When Li substituting for Zn in HgZnS2 (I-42d) (1 in 8) is calculated with MACE-MPA-0 (machine-learned potential), the substitutional energy is -0.25 eV.
We ran r2SCAN meta-GGA on BaCaS4Sr2 (Cmmm) and found that its hole effective mass (harmonic mean over directions) is 0.570 mₑ, its GH is 33.22 GPa, its E_Hill is 82.14 GPa, its mixing energy relative to Sr3CaS4 and Ba3CaS4 in the Cmmm structure is -1.915 meV per atom, its polycrystalline Poisson's ratio ν (Hill average) is 0.236 and its isotropic aggregate VP is 5.175 km/s.
When Tl incorporated on the In sublattice (TlIn) (9-fold site) in In5La3Ni (P31m) (1-in-15 replacement) is calculated with r²SCAN+SOC, the DOS within ~0.4 eV of EF is 0.504 states/eV per atom.
When a neutral Al-on-N antisite (site 1 of 3) in GaAlBN3 (Cc) (36-atom cell) is calculated with DD-PBE0 (remark: doubtful), the calculated maximum bandgap in the neighbourhood of the Fermi energy is 1.762 eV.
When Ag incorporated on the Cu sublattice (AgCu) in CuH2O6Se2 (P21/c) (1-in-4 replacement) is calculated with MS-B86bl (remark: not the ground state), the maximum local spin moment is 0.680 μ_B.
When KLi2SbSe4 (I-42m) is calculated with DFT-LDA, the effective mass of electrons is 0.55 mₑ.
When the (100) face of B4Zr3 (Immm) (8.0-Å-thick slab) is calculated with HSE06 hybrid DFT (remark: doubtful: it includes the strain energy of another functional's geometry), the specific surface energy is 3.06 J/m^2.
When a neutral Nb-site vacancy (VNb) (14-fold site) in CNb6P2 (C2/m) (27-site supercell) is calculated with HSE06 hybrid DFT, the DOS within ~0.4 eV of EF is 0.375 states/eV per atom.